First-principles data

## Ti2Ba3O6 (I4/mmm)
SevenNet-l3i5 (machine-learned potential) results
volume: 16.3 Å³ per atom

## In5FeY (Pmmm)
HSE results
density of states within about 0.4 eV of the Fermi level: 0.287 states/eV per atom
largest spin moment on one atom: 2.826 μB

## In2MgSr3 (P2/m)
r2SCAN+D3(BJ) results
volume: 33.5 Å³ per atom

## VK2Cl3F(0 1 0) slab (Immm), 12.2 Å film
LDA+U results
remark: not the ground state
largest spin moment on one atom: 2.821 μB

## MgHg2Zn2Te5 (Imm2), (100) surface, 6.7 Å film
r²SCAN results
surface energy: 0.27 J/m²

## Ti3Hf2Si4 (P21/c), substitutional vanadium on the Hf site, 1 in 8
r²SCAN results
density of states within about 0.4 eV of the Fermi level: 0.531 states/eV per atom

## ordered Ga0.5Al0.5As (Pm), neutral missing As atom (site 6 of 6), 48-atom cell
HSE results
calculated widest gap near the Fermi level: 0.891 eV
calculated gap between filled and empty levels: 0.000 eV

## Si4GeCSn2 (Pm)
MS-B86bl results
volume: 21.1 Å³ per atom

## W2S2SeTe (P3m1), Po substituting for Te (site 1 of 2), 1 in 8
optB88-vdW results
remark: doubtful: it includes the strain energy of another functional's geometry
substitution energy: 0.75 eV

## SnY5Se4 (I4/m), substitutional I on the Se site, 1 in 12
r2SCAN+SOC results
density of states within about 0.4 eV of the Fermi level: 0.422 states/eV per atom

## Cu2ZrSi2 (I4/mmm)
HSE results
calculated band gap: 0.00 eV

## NbCoB2 (Pnma)
r2SCAN+rVV10 results
density of states within about 0.4 eV of the Fermi level: 0.495 states/eV per atom

## manganese thiochromite (P-1), neutral missing S atom (4-fold site), 28-atom cell, from the pure elements
DFT-LDA results
remark: doubtful: it includes the strain energy of another functional's geometry
formation energy: 2.87 eV

## CaBe2Ge2-type Pd2SrSb2(1 0 0) slab, 11.6 Å film
HSEsol results
work function: 4.14 eV

## ordered AlAs0.5Sb0.5(0 1 0) slab (Pmc21), 7.2 Å film
HISS results
ionization potential: 5.40 eV

## Cu2Cr2SbS6 (C2/m)
M05-2X results
largest spin moment on one atom: 3.140 μB